Computed values

formula	space group	system	theory	N(E) within ~0.2 eV of EF [states/eV per atom]	average electron speed at the Fermi level [10⁵ m/s]	total energy per atom referenced to zero strain [meV/atom]	average in-plane stress (tensile positive) [GPa]
HfZr2	P6/mmm	-1% equibiaxial strain in (0001)	rev-vdW-DF2	0.738	4.029	3.296	-2.476